r²SCAN run on Co2 Ni1 Ru1 Si8 in Pmm2, orthorhombic (remark: doubtful: the cell and its end members may not have kept one structure) finished: ΔE_mix vs. Pmmn CoNiSi4 and Pmmn CoRuSi4 = 17.86 meV atom⁻¹